Within r²SCAN+rVV10//rev-vdW-DF2, the reaction SiI3* → SiI2* + I* on Co/Si-terminated CoSi(100) precovered with 7.7 O per nm² (1.17 nm² cell) (remark: the same calculation in rev-vdW-DF2 missed its lab check on clean surfaces' barriers; the surface itself rearranges; the energy of spin polarization is rev-vdW-DF2's; the layer rearranges into a lower form than its reference; the layer rearranges into a higher form than its reference, and a lower one may exist; the layer has a lower arrangement that the search missed; the saddle has no imaginary mode on a rigid slab; the slab's lower magnetic state isn't used) is found to have a reverse activation barrier from the separately adsorbed products of 0.98 eV.
the gas-phase reaction CH3CH(CH3)OH → CH3CHOH + CH3 was studied in RPBE//PBE0-D3(BJ) (remark: not checked against measurements), where its reaction enthalpy at 298 K equals 312.4 kJ/mol.
The etch step (*O)2SiF2 + H(g) → (*O)SiHF2 + *O• (H• breaking the Si-O back bond, from the Si side) on amorphous SiO2 surface with 4.1 fluorine atoms per square nanometer (initial bonds (Å) of one Si at the site: F 1.56, F 1.58, O 1.60, O 1.61, bond broken: 1.60 Å, cell area: 1.45 nm²) was studied in r²SCAN+rVV10 (remark: one patch of a glass that a learned potential made; one site of one small amorphous model; the surface is metastable, as it has a lower form; charges from the smooth valence density), where its Bader charge of the reacting O atom at the transition state equals -1.09 e, its Bader charge of the reacting Si atom at the transition state equals 3.16 e and its Bader charge of the reacting H atom at the transition state equals -0.56 e.
gaseous Si(NH2)(OMe)3⁺ (doublet, cation of: aminotrimethoxysilane) was studied in ωB97X-D3(BJ), where its Si-N distance equals 1.840 Å, its shortest Si-O distance (center to ligand) equals 1.589 Å, its longest Si-O distance (center to ligand) equals 1.597 Å, its smallest N-Si-O angle equals 99 degrees, its largest N-Si-O angle equals 105 degrees and its smallest O-Si-O angle equals 114 degrees.
A surface Al atom (bonded to 6 Ru and 3 Al, and to 2 Si of the adsorbate; level with the adsorbate-free surface's top heavy atom) beside reacted trisilylamine (split into H4NSi3 (on Al and Ru) and 5 × H (on Ru)) on clean RuAl(110) slab (coverage 1.00 × 10¹⁴ cm⁻²) was studied in RPBE ΔSCF on r²SCAN+rVV10 geometries (remark: its lab check passed, but had no case like this; other products may be lower), where its core-level Al 2p3/2 binding-energy shift (relative to the substrate's own line) equals 0.55 eV.
An unsupported (110) film with a thickness of 0.4 nm, made of CoAl (cobalt monoaluminide) [Pm-3m, #221] (conduction along [001] at 300 K, 2 atomic planes thick) was studied in DFT-PBEsol (remark: not checked against measurements; functionals differ widely on its moments), where its ballistic conductance per width (Fermi level shifted by -0.2 eV) equals 8.36 G₀/nm, its ballistic conductance per width (Fermi level shifted by -0.1 eV) equals 8.24 G₀/nm, its ballistic conductance per width (Fermi level shifted by +0.1 eV) equals 8.06 G₀/nm and its ballistic conductance per width (Fermi level shifted by +0.2 eV) equals 7.52 G₀/nm.
The B(i) defect in monoclinic hafnium(IV) oxide [P21/c, #14] (defect charge -2, electron spin 1/2, point symmetry ~C1) was studied in PBEsol on HSE06 geometries (remark: this charge is never the stable one), where its net spin on all the B atoms equals 0.40 electrons, its net spin on all the Hf atoms equals 0.28 electrons and its net spin on all the O atoms equals 0.32 electrons.
Within HSE06 (partly with r²SCAN force constants) + T-matrix and Boltzmann transport, the K(C) defect in cubic diamond (carbon) (defect charge +1, spin moment 2 μ_B, phonon-electron scattering not included) (remark: the same calculation in r2SCAN missed its lab check on dopants that give free carriers; leaves out scattering by the defect's spin or reorientation; rough, as it's largely extrapolated to long waves; from a small supercell, whose images affect the defect strongly; rough, as it relaxed to another structure than r2SCAN's; that move may be an artifact of one k-point) is found to have a lattice thermal conductivity at 300 K (1e21 defects/cm³) of 170 W/(m K).
the aqueous cleavage of the Sn-O bond of Sn(OH)3-OSn(OH)2CH3 (a cluster model of a tin-oxo resist) by HF with H3O⁺ (microsolvated by 3 additional H2O, c(preassociated etchant) = 1 mol/L, entering ligand first adds to the metal center) was studied in PBE0-D3(BJ)/SMD//B3LYP-D4 (remark: this method missed its lab check; includes the metal's uptake of water; the metal may hold too few waters; forms with a further bridge, which can be much lower, were left out), where its Gibbs energy of the reactant complex relative to the separated reactants (25 °C) equals -76.7 kJ/mol, its Gibbs energy of the first transition state relative to the separated reactants (Sn-F forms, 25 °C) equals -34.9 kJ/mol, its Gibbs energy of the first intermediate relative to the separated reactants (with the bond whole and a new group other than water on the metal, 25 °C) equals -87.8 kJ/mol, its Gibbs energy of the second transition state relative to the separated reactants (2 H transfers, 25 °C) equals -74.3 kJ/mol, its Gibbs energy of the second intermediate relative to the separated reactants (with the bond whole and a new group other than water on the metal, 25 °C) equals -96.0 kJ/mol and its Gibbs energy of the third transition state relative to the separated reactants (Sn-O breaks, 25 °C) equals -63.8 kJ/mol.
the gas-phase dissociation SiF2(OEt)⁺ → SiF(OEt) + F⁺ was studied in ωB97M-V//ωB97X-D3(BJ) (remark: not checked against measurements), where its dissociation energy at 0 K equals 14.14 eV.
The reaction 1/2 O2(g) → O(surface) on initially bare Pt(111), after adsorbing 7.5 O per nm² (0.80 nm² cell) was studied in r²SCAN+rVV10 (remark: this method missed its lab check; a rebuilt layer, which a real surface needn't reach; r2SCAN+rVV10's magnetism here may be an artefact), where its mean reaction energy (from zero up to this coverage) equals -1.09 eV and its mean reaction energy (from 5.0 per nm² up to this coverage) equals -0.83 eV.
t-phase Hf0.25Zr0.75O2 (space group P42/nmc) with 6.25 cation% Ce (fully relaxed Zr23Hf7Ce2O64 supercell, one special quasi-random structure) was studied in DFT (LDA) (remark: not checked against measurements), where its mean optical permittivity equals 5.68.
Within r²SCAN+rVV10, Al2O3 (amorphous, initially bare) after HCl adsorption to a surface coverage of 14.4 per square nanometer (in-plane supercell area: 1.11 nm2) (remark: a rebuilt layer, which a real surface needn't reach; one patch of a glass that a learned potential made) is found to have a shift of the vacuum level from the unmodified surface (against the potential deep in the slab) of 0.39 eV.
Within scalar-relativistic LDA, an isolated Al⁰–Al⁰ atom pair (lowest-lying state found, measured from the free-atom dissociation limit) (remark: not checked against measurements) is found to have an interaction energy (1.4 Å apart) of 11.79 eV, an interaction energy (1.5 Å apart) of 7.961 eV, an interaction energy (1.6 Å apart) of 5.027 eV, an interaction energy (1.8 Å apart) of 1.183 eV, an interaction energy (2 Å apart) of -0.801 eV and an interaction energy (2.2 Å apart) of -1.683 eV.
Within r²SCAN+rVV10//rev-vdW-DF2, the reaction cyclo[CH(CH2CH3)CH2CH2CH2CH2]* → cyclo[C(CH2CH3)CH2CH2CH2CH2]* + H* on Co(0001) (remark: the same calculation in rev-vdW-DF2 missed its lab check) is found to have an activation barrier from the adsorbed reactant of 1.17 eV and an energy of the transition state relative to the gas-phase reactant of 0.33 eV.
Within RPBE on rescaled r²SCAN geometries, an unsupported (110) film with a thickness of 1.05 nm, made of RhAl (rhodium aluminide) [Pm-3m, #221] (5 atomic layers thick, top surface covered by an ordered oxygen overlayer at 8 atoms nm⁻², T = 300 K, current ∥ [1-10]) (remark: not checked against measurements) is found to have a ballistic conductance per width (Fermi level shifted by -0.2 eV) of 4.07 G₀/nm, a ballistic conductance per width (Fermi level shifted by -0.1 eV) of 4.25 G₀/nm, a ballistic conductance per width (Fermi level shifted by +0.1 eV) of 4.41 G₀/nm and a ballistic conductance per width (Fermi level shifted by +0.2 eV) of 4.89 G₀/nm.
An O atom (bonded to 2 In and 1 Zn at 1.94 to 2.10 Å) in non-crystalline In–Ga–Zn oxide with [In]:[Ga]:[Zn] = 3:2:1 (pristine, quenched model 2) was studied in HSE06 on r²SCAN geometries (remark: such values missed their lab check; a learned potential made the glass), where its quadrupole coupling C_Q of ¹⁷O equals 5.57 MHz.
Within HSE06 on r²SCAN geometries, an O atom (neighbours Zn at 1.96 Å (which has 4 O), Zn at 2.02 Å (4 O), In at 2.09 Å (4 O), Zn at 2.10 Å (4 O); 2.3 Å from the defect) at an O vacancy (charge 0; the missing O was bonded to 2 In and 2 Zn; nearest metals Zn at 2.1 Å, In at 2.3 Å, Zn at 2.3 Å, In at 2.5 Å and Zn at 2.9 Å) in amorphous In-Ga-Zn oxide (In:Ga:Zn = 5:1:6) (remark: such values missed their lab check; a learned potential made the glass; it may ionize in a larger cell) is found to have a quadrupole coupling C_Q of ¹⁷O of -2.40 MHz and a field-gradient asymmetry η of 0.38.
Within r²SCAN+rVV10, the reaction H2(g) + Cl* → H* + HCl(g) (exchange with a surface group; the two bonds swap partners) at a surface Si atom on Cl-covered Si(001)-(2×1) whose reaction site has one C atom directly underneath (2.36 nm² simulation cell) is found to have a length of the new H-Si bond in the product of 1.48 Å.
Within scalar-relativistic LDA, a two-atom system of uncharged Li and Mo in free space (lowest-lying state found, measured from the free-atom dissociation limit) (remark: not checked against measurements) is found to have an interaction energy (2.4 Å apart) of -1.208 eV.
gaseous MoSCl4 (name: tetrachlorosulfidomolybdenum) was studied in ωB97M-V//ωB97X-D3(BJ) (remark: not checked against measurements; unsure, as CCSD(T) disagrees), where its adiabatic ionization energy (the cation is rearranged) equals 8.90 eV.
Within harmonic transition-state theory on rev-vdW-DF2, the reaction Hf(N(CH3)2)(NH2)* → Hf(N(CH3)2)* + NH2* on Hf/N-terminated HfN(100) (remark: this method missed its lab check on barriers; the program warned about an electronic state) is found to have a log10 of the forward rate constant in s⁻¹ (200 °C) of -2.1, a log10 of the forward rate constant in s⁻¹ (300 °C) of 0.6, a log10 of the forward rate constant in s⁻¹ (400 °C) of 2.4 and a log10 of the backward rate constant in s⁻¹ (300 °C, per site at unit coverages) of 13.0.
RhTi2 [I4/mmm, #139] (DFT-r2SCAN optimised crystal structure) was studied in LAK + Boltzmann transport with a constant mean free path (remark: not checked against measurements), where its transverse orbital magnetoresistance Δρ/ρ (averaged over three axes, with field times mean free path at 100 T nm) equals 0.43 %, its transverse orbital magnetoresistance Δρ/ρ (averaged over three axes, with field times mean free path at 1000 T nm) equals 19 %, its longitudinal orbital magnetoresistance Δρ/ρ (averaged over three axes, with field times mean free path at 100 T nm) equals 0.22 % and its longitudinal orbital magnetoresistance Δρ/ρ (averaged over three axes, with field times mean free path at 1000 T nm) equals 11 %.
Within HISS, an O vacancy holding one H in amorphous In-Ga oxide (In:Ga = 1:1) (remark: a learned potential made the glass; not checked against measurements; in r2SCAN it would probably ionise first at some sites) is found to have a standard deviation over sites of the lowest single-hop barrier (charge +1, from H on metal to a hydroxyl) of 0.36 eV and a standard deviation over sites of the lowest single-hop barrier (charge +1, H moves among the metals) of 0.81 eV.